Calculated properties

At the PBEsol level, w-BN (P63mc) (at 10 GPa) shows a Debye temperature from elastic constants of 1938 K. Measurements on BN (w-BN (wurtzite), P63mc) at ambient pressure find a Debye temperature of 1460 K.
According to r2SCAN, tetragonal ordered Nb0.25Ta0.75 (#123) has a Debye temperature from elastic constants of 255.3 K. As measured, Nb0.25Ta0.75 (alloy, Im-3m) has a Debye temperature of 260 K.